Computed values

## CaPbC<sub>2</sub>O<sub>6</sub> (R-3, #148)
r²SCAN results
remark: doubtful
electron effective mass: 1.24 m0

## CuCr<sub>4</sub>AlSe<sub>8</sub> (F-43m, #216), +2% strain applied along the [110] axis
GGA-PBEsol results
net spin moment: 0.85 Bohr magnetons per atom